DFT-r2SCAN gives Mg2HgZn2Se5 (C2, monoclinic) (temperature: 300) a κL along c at room temperature (r2SCAN-BTE) of 2.52 W/(m K). r2SCAN, from the optical spectrum gives MgNbFe4 (F-43m, cubic) an intraband plasma frequency of 3.04 eV. Boltzmann equation in r2SCAN gives Ca6GeO8 (Fm-3m, cubic) a wave-like tunneling fraction of the lattice thermal conductivity at room temperature from the Boltzmann transport equation with r2SCAN of 6.08 %, a κL anisotropy (max/min) at room temperature from the r²SCAN phonon BTE of 1.00, a 300 K lattice thermal conductivity (LTC) in the lowest-κ direction from r2SCAN Boltzmann transport calculations of 8.71 W/(m K), an average relative linewidth ⟨Γ/ω⟩ at room temperature from the r2SCAN phonon Boltzmann equation of 1.93 % and a mean phonon thermal conductivity at room temperature calculated with the r2SCAN functional of 8.71 W/(m K). DFT-r2SCAN predicts that Ba2W3O10 (C2/m, monoclinic) has a mean free path above which phonons carry half of the heat at room temperature (Boltzmann transport, r²SCAN) of 25.3 nm and a four-phonon contribution to the total scattering rate of heat-carrying phonons at room temperature (BTE, r2SCAN) of 10.0 %. DD-r2SCANH with spin-orbit coupling predicts that GeO2 (I-42d, tetragonal) has a calculated band-gap energy of 8.2 eV. When GeO2 (rutile, P42/mnm) is measured, the band gap is 4.6 eV. anisotropic Eliashberg theory in r2SCAN predicts that NaAgAs (Imm2, orthorhombic) has a superconducting transition temperature from anisotropic Eliashberg theory in r2SCAN, including any correction for spin-orbit coupling of 0.0 K. DFT-PBEsol gives Ga2BiSb (I-42d) a rigidity modulus of 26 GPa and a modulus of elasticity in tension of 65 GPa. r2SCAN+rVV10 gives the (0001) surface of Sr3Pd2 (R-3) a vacuum work function of 2.5 eV.